According to rev-vdW-DF2, atomic F adsorbed on bare cubic TaN(100), distorted (areal density of adsorbates: 0.65 nm⁻²) (remark: distant slab atoms move, so it may depend on the cell's size; the thin slab distorts; the surface is metastable, as it has a lower form) has a minimum F-Ta distance between adsorbate F and surface Ta of 1.93 Å.
According to r2SCAN+rVV10, HF adsorbed on bare TaC(100) (coverage 0.78 per nm², intact) (remark: at best metastable, as a reacted form is lower in r2SCAN+rVV10) has a minimum F-Ta distance between adsorbate F and surface Ta of 2.42 Å and a largest change in F–H bond distance upon adsorption of 0.053 Å.